crystal & case & method & remark & result \\
\hline
amorphous InGaO_x (In/Ga = 2/1) & O atom (bonded to 4 In at 2.09 to 2.28 Å), defect-free, quenched sample 1 & LAK on r2SCAN geometries & such values missed their lab check; a learned potential made the glass & C_Q(¹⁷O) 1.77 MHz \\
amorphous In-Ga-Zn oxide (In:Ga:Zn = 2:3:1) & O atom (neighbours In at 2.04 Å (which has 5 O), In at 2.08 Å (6 O), In at 2.11 Å (6 O); 2.63 Å from the defect) at interstitial H (charge -1; as H on metal; nearest metals In at 1.8 Å, In at 2.1 Å, Ga at 2.9 Å, In at 3.0 Å and Ga at 3.4 Å) & r2SCAN meta-GGA & such values missed their lab check; a learned potential made the glass; usually not the lowest form at this charge & C_Q(¹⁷O) 4.36 MHz; EFG tensor asymmetry 0.49 \\
amorphous multicomponent oxide with In, Ga and Zn cations in a mole ratio of 4:1:1 & O atom (bonded to 2 In and 1 Ga at 1.83 to 2.14 Å), defect-free, quenched sample 2 & HSE06 on r2SCAN geometries & such values missed their lab check; a learned potential made the glass & C_Q(¹⁷O) 4.90 MHz \\
amorphous InGaZnO4 (cooled at 3 K/ps) & O atom (bonded to 2 In and 2 Zn at 1.97 to 2.18 Å), defect-free, quenched sample 3 & r2SCAN with semicore states & such values missed their lab check; a learned potential made the glass & C_Q(¹⁷O) -1.96 MHz \\
amorphous multicomponent oxide with In, Ga and Zn cations in a mole ratio of 3:1:2 & O atom (bonded to 1 In and 2 Ga; 2.91 Å from the defect) at an O vacancy (charge +2; the missing O was bonded to 1 In, 1 Ga and 2 Zn; nearest metals Zn at 2.3 Å, In at 2.7 Å, Zn at 2.7 Å, Ga at 2.9 Å and Ga at 3.3 Å) & r2SCAN meta-GGA & such values missed their lab check; a learned potential made the glass & C_Q(¹⁷O) 4.89 MHz; EFG tensor asymmetry 0.67 \\
amorphous In-Ga-Zn oxide (In:Ga:Zn = 10:1:1) & O atom (bonded to 2 In and 1 Ga; 2.55 Å from the defect) at an O vacancy (charge +2; the missing O was bonded to 2 In, 1 Ga and 1 Zn; nearest metals Zn at 1.9 Å, In at 2.3 Å, In at 2.5 Å, Ga at 2.5 Å and Ga at 3.6 Å) & HSE06 on r2SCAN geometries & such values missed their lab check; a learned potential made the glass & C_Q(¹⁷O) 5.33 MHz \\
amorphous multicomponent oxide with In, Ga and Zn cations in a mole ratio of 2:2:1 & O atom (bonded to 1 Ga and 3 Zn at 1.84 to 2.03 Å), defect-free, quenched sample 4 & LAK on r2SCAN geometries & such values missed their lab check; a learned potential made the glass & C_Q(¹⁷O) -2.26 MHz \\
amorphous In-Ga-Zn oxide (In:Ga:Zn = 1:1:2) & O atom (bonded to 2 In and 1 Zn; 3.27 Å from the defect) at an O vacancy (charge 0; the missing O was bonded to 1 In, 1 Ga and 2 Zn; nearest metals Zn at 1.6 Å, Zn at 1.7 Å, In at 2.1 Å, Ga at 2.9 Å and Ga at 3.7 Å) & HSE06 on r2SCAN geometries & such values missed their lab check; a learned potential made the glass; includes a lasting rearrangement of the glass & C_Q(¹⁷O) 6.99 MHz \\